Crystal, Space group, System, Functional, Remark, Result
Pb5S3Se2, "C2/m, no. 12", "P-on-S substitution (P_S) (site 1 of 2), 1 in 9", DFT-PBEsol, -, substitution energy 1.79 eV
CuAl6, Fmmm, -, EAM (force field), -, volume 16.0 Å³ per atom
YPt2Al3, P-3m1, "neutral Y-on-Pt antisite, 54-atom cell, from the pure elements", PET-OMat-S (machine-learned potential), -, formation energy 2.95 eV
CoPdNi2 (110), "P4/mmm, no. 123", 5.4 Å film, DFT-HSE06, "doubtful: the run may have ended in a false, metastable or unconverged electronic or spin state", magnetic moment 1.04 μB per atom
AgCu2, I4/mmm, "(110) surface, 7.7 Å film", DFT-r2SCAN, -, mean distance to the nearest neighbour 2.491 Å; distance between the film's outermost nuclei 6.059 Å; shortest distance between two atoms 2.400 Å
mercury(II) selenide, "Pnma, no. 62", "freestanding sheet, 2 layers", HISS, -, electron affinity 4.21 eV
hexagonal Ni3Sn, -, "Au-on-Sn substitution (Au_Sn), 1 in 6", DFT-HSE06, -, substitution energy 1.80 eV
A15 Mo3Pt, Pm-3n, "Pd substituting for Mo, 4.17% Pd", r²SCAN+SOC, doubtful, density of states within about 0.4 eV of the Fermi level 0.904 states/eV per atom
ZnCdO2, "Cm, no. 8", -, CHGNet 0.3.0 (machine-learned potential), -, shear modulus (Hill average) 24.84 GPa; Young's modulus (Hill average) 68.96 GPa; energy of mixing from ZnO and CdO in the P63mc structure 6.824 meV/atom; Poisson's ratio (Hill average) 0.388; longitudinal speed of sound in a polycrystal 4.761 km/s; transverse speed of sound in a polycrystal 2.035 km/s
CaPd6Bi, "P4/mmm, no. 123", -, DFT-PBEsol, -, lattice constant a 4.064 Å; lattice constant c 8.072 Å
RbNa4I5 (010), "C2/m, no. 12", 9.3 Å film, HSE03, -, calculated smallest direct gap 4.005 eV
B2NP, "P-4m2, no. 115", -, DFT (LDA), doubtful, mean electronic relative permittivity 8.098; long-wavelength refractive index (mean over directions) 2.846